Calculations on a surface Ga atom (bonded to 4 O, and to Cl of the adsorbate; 0.3 Å below the adsorbate-free surface's top heavy atom) beside reacted HfCl4 (split into Cl3Hf (on Ga and O) and Cl (on Ga)) on clean β-Ga$_2$O$_3$(010) slab (0.73 nm⁻² coverage) with PBEsol ΔSCF on r²SCAN+rVV10 geometries (remark: its lab check passed, but had no case like this; the surface is metastable, as it has a lower form; its calibration, in a metal, may not carry over; other products may be lower) yield an E$_B$(Ga 2p3/2) (adsorbate-free surface E$_{vac}$ = 0, calibrated to one experimental line) of 1123.04 eV.

Calculations on a surface Ga atom (bonded to 3 N, and to F of the adsorbate; 0.1 Å below the adsorbate-free surface's top heavy atom) beside intact adsorbed XeF2 on bare (10$\bar{1}$0) face of GaN (1.01 nm⁻² coverage) with PBEsol ΔSCF on r²SCAN+rVV10 geometries (remark: its lab check passed, but had no case like this; its calibration, in a metal, may not carry over; at best metastable, as a reacted form is lower) yield an E$_B$(Ga 2p3/2) (adsorbate-free surface E$_{vac}$ = 0, calibrated to one experimental line) of 1121.78 eV.